First-principles data

hexagonal La$_2$PdAs$_2$ [P6$_3$/mmc, hexagonal], under an applied pressure of 1.5 GPa / r2SCAN+rVV10 / calculated bandgap energy: 0.00 eV
C8H4N2S2 [P21/c], at 2 GPa / rVV10 / hole effective mass (harmonic mean over directions): 2.100 m₀
cubic MgNbFe$_2$ [Fm$\bar{3}$m, cubic] / GGA-PBEsol (remark: doubtful: the cell is unstable against strain in DFT) / K$_0$: 175 GPa
rhombohedral Co$_6$Al$_2$BC [R$\bar{3}$m, rhombohedral] / PET-OMat-S (machine-learned potential) / V/N: 10.5 Å3/atom